Computed values

1. alpha-quartz SiO2 [P3221], Cd on Si's site, in its lowest form at each charge: HSEsol (remark: not checked against measurements) relaxation volume (charge -2, Fermi level at the valence band top) 22.3 Å³, relaxation volume (charge -2, Fermi level at the conduction band bottom) -11.1 Å³, slope of the formation energy with tensile biaxial strain in the (001) plane (charge -2, Fermi level at the valence band top) -100 meV/%, slope of the formation energy with tensile strain under uniaxial stress along [100] (charge -2, Fermi level at the valence band top, minimum over orientations) -67 meV/%, slope of the formation energy with tensile strain under uniaxial stress along [100] (charge -2, Fermi level at the valence band top, maximum over orientations) 1 meV/%
2. breakup of surface-bound Br2 into 2 adsorbed Br on TaSi2(10-12) terminated by Si: harmonic transition-state theory on optB88-vdW//rev-vdW-DF2 (remark: the same calculation in rev-vdW-DF2 missed its lab check on barriers; the saddle is mainly another motion than the bond's breaking; a reactant or product has no intact minimum) log10 of the backward rate constant in s⁻¹ (300 °C, per site at unit coverages) -12.8
3. gas-phase abstraction Pt(MeCp)(CH3)3 + Cl → Pt(MeCp)(CH2)(CH3)2 + HCl: ωB97X-D3(BJ) reaction entropy at 298 K and 1 bar 26.6 J/(mol K), zero-point contribution to the reaction enthalpy -18.8 kJ/mol
4. reaction CH2* → CH* + H* on Si-terminated ZrSi2(021) (axes c < a < b): r²SCAN+rVV10//rev-vdW-DF2 (remark: the same calculation in rev-vdW-DF2 missed its lab check) activation barrier from the adsorbed reactant 0.88 eV